Computed values

According to HSE06, interstitial Ar (Ar_i) in diamond cubic Si (Fd-3m) (charge-neutral) has a separation between the argon atom and each of its 4 nearest silicon atoms of 2.52 angstrom, a force constant k of the Ar–Si stretch (4 nearest Si atoms) of 4.6 eV/Å², a distance from Ar to each of its 5th through 10th closest Si neighbors of 2.80 angstrom and a bond-stretching force constant k between Ar and its 5th through 10th closest Si atoms of 3.0 eV/Å². According to LDA, tetragonal (P42/nmc) Hf0.5Zr0.5O2 with Ti on 6.25% of the cation sites (clamped to the polar phase's (111) plane at +1% biaxial strain, in its own lowest orientation, one quasi-random Hf15Zr15Ti2O64 cell) (remark: not checked against measurements) has a min(a_pc, b_pc, c_pc) of 5.001 angstrom, an intermediate pseudocubic lattice parameter of 5.027 angstrom and a longest cell edge in the pseudocubic setting of 5.141 angstrom. At the RPBE//r2SCAN+rVV10 level, the etch step *Ga + *OH + HI(g) → *Ga-I + H2O(g) (HI turning OH into H2O) on GaN(10-10), with one OH on each top Ga and one H on each top N (0.99 nm² cell) (remark: not checked against measurements) shows an energy of the separated products relative to the separated reactants of -0.47 eV. According to ωB97M-V/SMD//B3LYP-D4, cleavage of the Si–C bond in Si(OH)3-CH3, a molecular model of low-k organosilicate glass, by aqueous H3PO4 (1 M etchant, +3 explicit H2O, dissociative route) (remark: this method missed its lab check) has a ΔG of the reactant complex vs. separated reactants (25 °C) of 18.0 kJ/mol, a Gibbs energy of the first transition state relative to the separated reactants (Si-C breaks and 2 H transfers, 25 °C) of 173.2 kJ/mol, a relative Gibbs free energy of the intermediate at 25 °C (bond broken and not replaced, separated reactants = 0) of 138.4 kJ/mol, a free energy of the second transition state (Si-O bond formation with 4 hydrogen transfers) with respect to the isolated reactants at 25 °C of 151.1 kJ/mol and a G(product complex) − G(separated reactants) at 25 °C of -72.9 kJ/mol. At the ωB97M-V/SMD//B3LYP-D4 level, the cleavage of the Si–Si bond in the Si cluster model Si(SiH3)F2-SiH3 by HF in water (1 further explicit water, etchant at 1 mol/L, direct path with no adduct) (remark: this method missed its lab check) shows an activation free energy at 25 °C (largest rise from the reactants or any earlier minimum) of 114.1 kJ/mol, a decadic logarithm of the Eyring–Polanyi rate per bond in s⁻¹ at 25 °C with etchant at 1 mol dm⁻³ of -7.2 and a base-10 logarithm of the second-order rate constant per bond in L/(mol·s) from the Eyring equation at 25 °C and infinite dilution of -7.2. At the HSE06 on r2SCAN geometries level, an In atom (neighbours O at 2.04, 2.05, 2.06 and 2.11 Å; nearest metal Zn at 3.11 Å; 4.25 Å from the defect) at an O vacancy (charge +1; the missing O was bonded to 2 In and 1 Ga; nearest metals Ga at 1.3 Å, In at 2.3 Å, In at 3.0 Å, Zn at 3.1 Å and Zn at 3.6 Å) in amorphous InGaZnO4 cooled from the melt at 270 K/ps (remark: a learned potential made the glass; it may ionize in a larger cell; this form is never the stable one in HSE06) shows a N_s↑ − N_s↓ in the atom's PAW sphere of 0.006 electrons, a p-projected spin density integrated over the atomic PAW sphere of 0.002 electrons and a d-orbital spin population in the atom's PAW sphere of 0.000 electrons. At the r2SCAN level, a Ga atom (bonded to 4 O at 1.83 to 1.88 Å) (the lower in coupling of 2 such) in In-Ga-Zn oxide (amorphous, 1:2:1 metal atomic ratio) (quenched sample no. 2, free of defects) (remark: such values missed their lab check; a learned potential made the glass) shows a ⁷¹Ga quadrupolar coupling constant C_Q of 7.5 MHz and a η (EFG) of 0.42. According to ωB97M-V//ωB97X-D3(BJ), the gas-phase dissociation MoO2Cl2(NHMe2) → MoO2Cl(NHMe2) + Cl (remark: not checked against measurements) has a BDE at 0 K of 3.23 eV. According to r2SCAN+rVV10//PBE0-D3(BJ), the gas-phase reaction Al(N(CH3)2)2Cp → AlH(N(CH3)2)Cp + CH3NCH2 (remark: the same calculation in ωB97M-V missed its lab check on main-group barriers) has an activation enthalpy at 298 K (one step) of 160.9 kJ/mol. At the r2SCAN+rVV10 level, a Si dangling bond back-bonded to three N atoms near the interface of Si3N4 on the polar faces of GaN (1.0 Å into the amorphous Si3N4 from interface 2, the N face, (000-1), of GaN against Si3N4, total charge 0, reaction: Si• + HF → Si-F + H) (remark: one path at one site in one model; the released atom ends up bonded, not free; not checked against measurements) shows a forward reaction barrier of 0.27 eV. According to transition-state theory with Eckart tunneling on PW6B95-D3(BJ)//ωB97X-D3(BJ), the gas-phase protolysis MoCl4 + HI → MoCl3I + HCl (remark: the same calculation in ωB97M-V missed its lab check on rates) has a log₁₀ of the second-order rate constant (cm³ molecule⁻¹ s⁻¹) in the infinite-pressure limit at 100 °C of -20.6, a log₁₀ of the second-order rate constant (cm³ molecule⁻¹ s⁻¹) in the infinite-pressure limit at 200 °C of -18.8, a log₁₀ of the second-order rate constant (cm³ molecule⁻¹ s⁻¹) in the infinite-pressure limit at 300 °C of -17.7 and a log₁₀ of the second-order rate constant (cm³ molecule⁻¹ s⁻¹) in the infinite-pressure limit at 400 °C of -16.9. At the PBE0-D3(BJ) level, the gas-phase reaction GeH3(NEtMe) → GeH4 + MeN=CHMe (remark: not checked against measurements) shows an enthalpy of activation at 298 K (one step) of 295.9 kJ/mol and a one-step activation entropy at 298 K and 1 bar of 2 J/(mol K).